DFT results

* interstitial H near the Si$_{4}$O$_{5}$N$_{2}$/Si(001) interface, 1.3 Å into the Si from interface 1, bonded to 1 N at charge +1, bonded to 1 Si at charge -1, Fermi level at the VBM of Si, against H2 molecules: DFT-r2SCAN (remark: one site in one model; not checked against measurements) formation energy of the defect with charge q = -1 1.50 eV